Calculated properties

1. monoclinic ZrO2 [P21/c], Cl on O's site next to Ta on Zr's site, in its lowest form at each charge: DFT-HSE06 (remark: the supercell may bias an open shell's anisotropy; not checked against measurements) ΔE^f (q = +1, EF = Ev, hydrostatic, ΔV/V0 = -1.5%) 19 meV, ΔE^f (q = +1, EF = Ev, hydrostatic, ΔV/V0 = +1.5%) -73 meV, formation energy at -2% (001) biaxial strain relative to the unstrained crystal, charge state +1, Fermi level at the valence band maximum 347 meV, formation energy at +2% (001) biaxial strain relative to the unstrained crystal, charge state +1, Fermi level at the valence band maximum -357 meV, strain-induced shift in formation energy for charge state q = +1 with EF at the valence band maximum, uniaxial stress along [100], ε = -1% -25 meV, strain-induced shift in formation energy for charge state q = +1 with EF at the valence band maximum, uniaxial stress along [100], ε = +1% 12 meV
2. aqueous reaction of the OH⁻ ion with Y(OH)₂(H₂O)–OSi(OH)₃ (a molecular model of yttrium silicate) to cleave the Y–O linkage, 3 extra explicit H2O, [etchant] = 1 M, hydrolysis pathway: ωB97M-V/C-PCM//B3LYP-D4 (remark: this method missed its lab check; the metal has fewer neighbors than in many solids, so may react far more easily than its film; the metal may hold too few waters; ωB97M-V's barriers on metals are below measured ones; forms with a further bridge, which can be much lower, were left out) largest free energy barrier at 25 °C measured from the reactants or any preceding minimum 43.6 kJ/mol, log10 of the per-bond transition state theory rate in s⁻¹ at 25 °C in 1 M etchant 5.2
3. β-SiC, chlorine dopant on a carbon site, total magnetic moment 1 μB for q = +2 and 0 μB for q = +1: HISS (remark: such values missed their lab check) photoluminescence linewidth at 0 K for recombination of a conduction-band electron with the defect in charge state +2 0.26 eV, photoluminescence linewidth at 0 K for recombination of a valence-band hole with the defect in charge state +1 0.27 eV
4. SnF₄ bulk phase [I4/mmm], etch reaction SnF4(s) + 2 NH3(g) → SnF2(NH2)2(g) + 2 HF(g): RPBE//r2SCAN+rVV10 (remark: only r2SCAN+rVV10 has a lab check's verdict) overall reaction energy per atom removed 1.09 eV
5. TiSi₂(001) (Strukturbericht C54, clean surface), O atom (bonded to C, and to Ti of the surface; one of 4 alike) of intact adsorbed dicobalt hexacarbonyl tert-butylacetylene, adsorbed at a surface density of 0.64 × 10¹⁴ per cm²: RPBE ΔSCF on r2SCAN+rVV10 geometries (remark: its lab check passed, but had no case like this; the thin slab distorts; the surface is metastable, as it has a lower form; partly dissociated, with a bond stretched by over 18%) O 1s core-level binding energy relative to EF (calibrated against one experimental peak) 530.70 eV
6. amorphous ternary oxide containing gallium and zinc in a mole ratio of 2 to 1, O atom (bonded to 3 Ga; 2.71 Å from the defect) at an O vacancy holding one H (charge +1; as H on metal; the missing O was bonded to 2 Ga and 1 Zn; nearest metals Zn at 1.9 Å, Ga at 2.0 Å, Ga at 2.5 Å, Ga at 3.1 Å and Ga at 3.2 Å): DFT-r2SCAN (remark: not checked against measurements; a learned potential made the glass; without the cell's charged background, about 0.2 eV higher per unit of positive charge; with the core hole its sign may differ) O 1s XPS binding energy shift (initial-state approximation) referenced to the mean of all O sites in the defect-free film 0.67 eV, O 1s BE shift (initial state only, same atom, defective minus pristine) 0.04 eV
7. Si-terminated TaSi₂(101̄2) surface with one Si atom at 0.4 Å depth replaced by H, H relaxed to one side of the vacancy, including the energy of vacancy formation: RPBE on rescaled rev-vdW-DF2 geometries (remark: the same calculation in rev-vdW-DF2 missed its lab check on pure metals) energy to substitute H for Si, with H from ½ H₂(g) and Si returned to Si(s) 0.42 eV, impurity segregation energy, E(this site) − E(same site type 4.2 Å deep) -2.00 eV
8. SiHCl₃/IrSi(011) (b < a < c setting, Si-terminated) with 19.1 Ir/nm² preadsorbed, slab cell with a surface area of 1.57 nm²: rev-vdW-DF2 (remark: this method missed its lab check on clean surfaces; the surface itself rearranges; it may split as it lands) chemisorption or physisorption energy (negative if bound) -0.72 eV